Calculated properties

With DFT-r2SCAN, we obtain for hexagonal strontium gallium oxide SrGa$_{12}$O$_{19}$ (No. 186) an elastic constant C$_{11}$ of 349 GPa, an elastic constant C$_{12}$ of 178 GPa, an elastic constant C$_{13}$ of 106 GPa, an elastic constant C$_{33}$ of 260 GPa and an elastic constant C$_{44}$ of 72.7 GPa.

With r2SCAN+rVV10, we obtain for tetragonal KNaCdSnS$_4$ (No. 82) an elastic constant C$_{11}$ of 72.5 GPa, an elastic constant C$_{12}$ of 29.9 GPa, an elastic constant C$_{13}$ of 21.8 GPa, an elastic constant C$_{33}$ of 26.2 GPa, an elastic constant C$_{44}$ of 13.3 GPa and an elastic constant C$_{66}$ of 5.6 GPa.

With DFT-r2SCAN, we obtain for hexagonal erbium aluminum carbide ErAl$_3$C$_3$ (No. 194) an elastic constant C$_{11}$ of 377 GPa, an elastic constant C$_{12}$ of 86.8 GPa, an elastic constant C$_{13}$ of 69.6 GPa, an elastic constant C$_{33}$ of 341 GPa and an elastic constant C$_{44}$ of 160 GPa.

Calculations on orthorhombic Zr$_6$PtZn$_5$ intermetallic (No. 71) with DFT-r2SCAN yield an elastic constant C$_{11}$ of 182 GPa, an elastic constant C$_{12}$ of 102 GPa, an elastic constant C$_{13}$ of 77.3 GPa, an elastic constant C$_{22}$ of 140 GPa, an elastic constant C$_{23}$ of 116 GPa and an elastic constant C$_{33}$ of 180 GPa.

With r2SCAN+rVV10, we obtain for CsICl2 (R-3m) an elastic constant C$_{11}$ of 27.4 GPa, an elastic constant C$_{12}$ of 10.5 GPa, an elastic constant C$_{13}$ of 7.1 GPa, an elastic constant C$_{33}$ of 38.3 GPa, an elastic constant C$_{44}$ of 7.7 GPa and an elastic constant C$_{14}$ of 2.6 GPa.

Calculations on Am2O2I (C2/m) with DFT-r2SCAN yield an elastic constant C$_{46}$ of 0.1 GPa.

Calculations on orthorhombic samarium nickel carbide SmNiC$_2$ (No. 38) with DFT-r2SCAN yield an elastic constant C$_{44}$ of 132 GPa, an elastic constant C$_{55}$ of 95.5 GPa and an elastic constant C$_{66}$ of 83.3 GPa.

With DFT-r2SCAN, we obtain for monoclinic Sc$_4$CTe$_2$S (No. 10) an elastic constant C$_{11}$ of 166 GPa, an elastic constant C$_{12}$ of 41.1 GPa, an elastic constant C$_{13}$ of 53.1 GPa, an elastic constant C$_{22}$ of 179 GPa, an elastic constant C$_{23}$ of 55.6 GPa and an elastic constant C$_{33}$ of 177 GPa.